Simulation summary

* the gas-phase dissociative electron attachment e⁻ + Mo(OAc)2 → Mo(OAc) + OAc⁻: PBE0-D3(BJ)//ωB97X-D3(BJ) (remark: not checked against measurements) thermochemical threshold Eth(0 K) 2.26 eV
* gas-phase dissociative ionization e⁻ + Ir(allyl)(CO)2 → Ir(CO)2⁺ + allyl + 2 e⁻: PBE0-D3(BJ)//ωB97X-D3(BJ) (remark: not checked against measurements; a ground state's spin is unsure) thermochemical threshold Eth(0 K) 11.91 eV
* the gas-phase dissociative electron attachment e⁻ + IrCp(CO)2 → IrCp(CO)⁻ + CO: PBE0-D3(BJ)//ωB97X-D3(BJ) (remark: not checked against measurements) thermochemical threshold Eth(0 K) 1.54 eV
* the gas-phase dissociative ionization e⁻ + Ga(CF3)3 → Ga(CF3)2 + CF3⁺ + 2 e⁻: B2GP-PLYP-D3(BJ)//ωB97X-D3(BJ) (remark: not checked against measurements) thermochemical threshold Eth(0 K) 11.98 eV